Calculations on tetragonal magnesium selenide (MgSe) (P4_2/mnm) (+1.6% biaxial (100) strain at constant perpendicular cell length) with GAM yield a static εr of 7.7.
With PBEsol, we obtain for monoclinic CdIn2Se2Te2 (C2) (remark: doubtful) a static εr of 12.8.
Calculations on orthorhombic magnesium orthogermanate (Mg2GeO4) (Imma) with PBEsol yield a static εr of 9.9.
With PBEsol, we obtain for orthorhombic ordered Sr0.75Ba0.25S (Cmmm) a static εr of 12.5.
Calculations on tetragonal La5NaS8 (I-4) with r2SCAN yield a static εr of 20.5.
Calculations on indium vanadate-V ((001) in-plane biaxial strain of -1.5%) with PBEsol yield a static εr of 34.9.
Calculations on tetragonal Cu2I4Zn (I-42m) (uniaxial strain ε = -1% along [100]) with PBEsol yield a static εr of 7.3.
Calculations on orthorhombic Bi2GeO5 (Cmc2_1) ((100) in-plane biaxial strain of +0.75%) with PBEsol yield a static εr of 31.4.
With PBEsol, we obtain for rhombohedral AlGaN5Sc3 (R3m) a static εr of 12.1.
Calculations on monoclinic CsHTe (P2_1/m) with r2SCAN+D3(BJ)-ATM yield a static εr of 5.5.
With PBEsol, we obtain for tetragonal gallium(III) telluride (Ga2Te3) (I4_1md) ((001) in-plane biaxial strain of -0.75%) (remark: doubtful) a static εr of 11.0.
Calculations on monoclinic Ba4GeS4Se4Si (Pm) (uniaxial strain ε = -0.75% along [010]) with r2SCAN yield a static εr of 11.3.
Calculations on orthorhombic zinc aluminate (ZnAl2O4) (Cmcm) with PBEsol yield a static εr of 16.1. When ZnAl2O4 (spinel, Fd-3m) is measured, the static permittivity is 8.5 (ceramic, at microwave frequency).
With PBEsol, we obtain for rhombohedral I6InNa2Sc (R3) a static εr of 11.9.
Calculations on monoclinic LiNa2O3 (Cm) with PBEsol yield a static εr of 5.6.
Calculations on hexagonal FrScSe2 (P6_3/mmc) with r2SCAN+D3(BJ) yield a static εr of 14.1.
With r2SCAN+D4, we obtain for NaH2N (Pmmn) a static εr of 17.0.
Calculations on rhombohedral cadmium titanate (CdTiO3) (R3c) (in the MgTiO3 lattice) with r2SCAN+D3(BJ) yield a static εr of 39.3. Measurements on unstrained CdTiO3 (orthorhombic distorted perovskite, Pnma) find a static permittivity of 250 (298 K).
Calculations on monoclinic AlAuS2 (P2/c) with PBEsol (remark: doubtful) yield a static εr of 13.0.
Calculations on rhombohedral lanthanum scandate (LaScO3) (R-3) with PBEsol yield a static εr of 23.1. Experimentally, LaScO3 (Pnma) has a static permittivity of 30 (298 K).
Calculations on trigonal Al2Ba2MoO9Sr (P-3m1) with r2SCAN yield a static εr of 36.0.
With PBEsol, we obtain for Ca2TiGeO6 (Fm-3m) (remark: doubtful) a static εr of 225.0.
With r2SCAN, we obtain for rhombohedral La4O12Ti3 (R-3) (+2.25% biaxial (0001) strain at constant perpendicular cell length) a static εr of 187.6.
Calculations on trigonal silver fulminate (AgCNO) with r2SCAN+D3(BJ)-ATM yield a static εr of 6.3.
Calculations on tetragonal AgO4ScSn (I-4) with PBEsol yield a static εr of 8.7.
With r2SCAN, we obtain for rhombohedral As2BrHSr4 (R-3m) a static εr of 19.5.
Calculations on rhombohedral lithium hydride (LiH) (R3m) ((0001) in-plane biaxial strain of -3%) with r2SCAN yield a static εr of 11.5. When unstrained LiH (Fm-3m) is measured, the static permittivity is 13.2 (298 K, 6Li isotope).
With r2SCAN, we obtain for rhombohedral HfO6Pb2Zr (R3) a static εr of 14.9.
Calculations on monoclinic Ga4O7Sr (C2/c) (uniaxial strain ε = +1.5% along [010]) with r2SCAN+D3(BJ)-ATM yield a static εr of 9.8.
With PBEsol, we obtain for tetragonal Ca4PbTe5 (I4/mmm) (remark: doubtful) a static εr of 23.7.
With PBEsol, we obtain for MgCdZnS3 (R3m) (-1% uniaxial strain along [11-20]) a static εr of 8.5.
With PBEsol, we obtain for trigonal Al5N6Sc (P3m1) a static εr of 9.7.